According to r²SCAN, interstitial B at the coincidence interface of B20 CoSi(001) with Ru(0001) (most stable interstitial site, one solute atom per 0.96 nm², matched at 5:15 surface cells, rotated by 11.6°, Ru strained by 2.5% and -1.4%) (remark: not checked against measurements; an idealized interface, with no sites tried inside the Ru; r2SCAN probably overstates its magnetism; the host has moments that may be an artifact; the interface was relaxed in a higher electronic state) has a segregation energy, E_seg, with the solute at an interstitial site in bulk CoSi as reference (negative for attraction) of -2.74 eV.